First-principles data

At the binary-encounter-Bethe (BEB) theory on Hartree-Fock orbitals with an ωB97M-V threshold level, gaseous AlMe(OAc) (name: (acetato)(methyl)aluminium) (remark: this method missed its lab check) shows a peak value of the total electron ionisation cross-section Q_ion of 12.5 Å².
According to binary-encounter-Bethe (BEB) theory on Hartree-Fock orbitals with an ωB97M-V threshold, gaseous BMe(OMe) (name: methoxo(methyl)boron) (remark: this method missed its lab check) has a peak value of the total electron ionisation cross-section Q_ion of 9.08 Å².
At the binary-encounter-Bethe (BEB) theory on Hartree-Fock orbitals with an ωB97M-V threshold level, gaseous B(vinyl)2 (name: divinylboron) (remark: this method missed its lab check) shows a peak value of the total electron ionisation cross-section Q_ion of 11.8 Å².
At the binary-encounter-Bethe (BEB) theory on G0W0 levels//ωB97X-D3(BJ) level, gaseous CrO2H(NMe2) (name: (dimethylamido)hydridodioxochromium) (remark: not checked against measurements) shows a peak value of the total electron ionisation cross-section Q_ion of 14.9 Å² and an E(σ_max) for electron-impact ionization of 86 eV.
At the binary-encounter-Bethe (BEB) theory on G0W0 levels//ωB97X-D3(BJ) level, gaseous SiH3(CH2Ph) (name: (benzyl)silane) (remark: this method missed its lab check) shows a peak value of the total electron ionisation cross-section Q_ion of 21.4 Å².
At the binary-encounter-Bethe (BEB) theory on G0W0 levels//ωB97X-D3(BJ) level, gaseous Ni(vtms)(CO)3 (name: tricarbonyl(vinyltrimethylsilane)nickel) (remark: not checked against measurements) shows a peak value of the total electron ionisation cross-section Q_ion of 30.8 Å² and an E(σ_max) for electron-impact ionization of 84 eV.
At the binary-encounter-Bethe (BEB) theory on Hartree-Fock orbitals with an ωB97M-V threshold level, gaseous B(SH)3 (name: tris(sulfanyl)borane) (remark: this method missed its lab check) shows a peak value of the total electron ionisation cross-section Q_ion of 13.3 Å².
At the binary-encounter-Bethe (BEB) theory on Hartree-Fock orbitals with an ωB97M-V threshold level, gaseous Cr(CO)5(NCMe) (name: (acetonitrile)pentacarbonylchromium) (remark: not checked against measurements; its ionization threshold is unsure) shows a peak value of the total electron ionisation cross-section Q_ion of 22.9 Å² and an E(σ_max) for electron-impact ionization of 94 eV.
At the binary-encounter-Bethe (BEB) theory on G0W0 levels//ωB97X-D3(BJ) level, gaseous GaF2(OH) (name: difluoro(hydroxo)gallium) (remark: this method missed its lab check) shows a peak value of the total electron ionisation cross-section Q_ion of 7.01 Å².
According to binary-encounter-Bethe (BEB) theory on G0W0 levels//ωB97X-D3(BJ), gaseous SnMe3(OMe) (name: methoxotrimethyltin) (remark: this method missed its lab check) has a peak value of the total electron ionisation cross-section Q_ion of 18.7 Å².
According to binary-encounter-Bethe (BEB) theory on G0W0 levels//ωB97X-D3(BJ), gaseous Sc(MeCp) (name: (methylcyclopentadienyl)scandium) (remark: not checked against measurements) has a peak value of the total electron ionisation cross-section Q_ion of 20.4 Å² and an E(σ_max) for electron-impact ionization of 66 eV.
According to binary-encounter-Bethe (BEB) theory on G0W0 levels//ωB97X-D3(BJ), gaseous TeO2F2 (name: difluorodioxotellurium) (remark: this method missed its lab check) has a peak value of the total electron ionisation cross-section Q_ion of 8.66 Å².
According to binary-encounter-Bethe (BEB) theory on G0W0 levels//ωB97X-D3(BJ), gaseous HfI(NMe2)2 (name: bis(dimethylamido)iodohafnium) (remark: not checked against measurements) has a peak value of the total electron ionisation cross-section Q_ion of 28.3 Å² and an E(σ_max) for electron-impact ionization of 66 eV.
According to binary-encounter-Bethe (BEB) theory on Hartree-Fock orbitals with an ωB97M-V threshold, gaseous SiCl3(NiPr2) (name: trichloro(diisopropylamino)silane) (remark: this method missed its lab check) has a peak value of the total electron ionisation cross-section Q_ion of 28.6 Å².
At the binary-encounter-Bethe (BEB) theory on Hartree-Fock orbitals with an ωB97M-V threshold level, gaseous Ga(OH)(Me-amd)2 (name: bis(N,N'-dimethylacetamidinato)(hydroxo)gallium) (remark: this method missed its lab check) shows a peak value of the total electron ionisation cross-section Q_ion of 32.7 Å².
According to binary-encounter-Bethe (BEB) theory on G0W0 levels//ωB97X-D3(BJ), gaseous SbCl2(OEt) (name: dichloro(ethoxo)antimony) (remark: this method missed its lab check) has a peak value of the total electron ionisation cross-section Q_ion of 18.6 Å².